First-principles data

| compound | case | functional | remark | Wcl inside Al3Sc (interfacial Al3Sc layer stays attached) [J m-2] |
|---|---|---|---|---|
| coincidence interface of Al3Sc(111) with Ta-terminated WC-type TaN(0001) | 1:4 supercell match, relative rotation 0°, with the strain (-1.6% and -1.6%) applied to TaN | DFT (r2SCAN) | not checked against measurements; an idealized interface | 2.73 |
| coincidence interface of Al3Sc(111) with Ti(0001) | 1:4 coincidence cell, rotation angle 0°, Ti strained by -1.6% and -1.6% | r²SCAN+rVV10 | not checked against measurements; an idealized interface | 2.94 |
| coincidence interface of Al3Sc(111) with N-terminated wurtzite AlN(000-1) | 4:13 supercell match, relative rotation 13.9°, with the strain (3.2% and 3.2%) applied to AlN | DFT-PBEsol | not checked against measurements; an idealized interface; a lower structure may exist; its electronic or magnetic state is unsure | 2.13 |